- a-HfO2 (initially 6.7 OH/nm²) with 0.8 OH/nm² replaced by Cl, reaction OH(surface) + HCl(g) → Cl(surface) + H2O(g), 1.20 nm² cell: HSE06//r2SCAN+rVV10 (remark: not checked against measurements; one patch of a glass that a learned potential made) average reaction energy from zero to this coverage -0.72 eV
- initially bare Si(100), with buckled dimers (p(2×2)), after adsorbing 0.8 HBr per nm², reaction HBr(g) → HBr(surface, split or whole), 1.18 nm² cell: rev-vdW-DF2//r2SCAN+rVV10 (remark: r2SCAN+rVV10 missed its lab check on metals) average reaction energy from zero to this coverage -2.73 eV
- initially bare Al(110), after adsorbing 6.7 I per nm², reaction 1/2 I2(g) → I(surface), 0.90 nm² cell: r2SCAN+rVV10 (remark: this method missed its lab check) average reaction energy from zero to this coverage -1.63 eV, average ΔE of reaction over the coverage range from 4.4 per nm² to the present coverage -1.40 eV
- O-adsorbed Cu(110) (θ = 11.2 O/nm², initially adsorbate-free surface), reaction H2O(g) → O(surface) + H2(g), 0.72 nm² cell: RPBE//r2SCAN+rVV10 (remark: r2SCAN+rVV10 missed its lab check; a rebuilt layer, which a real surface needn't reach; r2SCAN+rVV10's magnetism here may be an artefact) average reaction energy from zero to this coverage 1.17 eV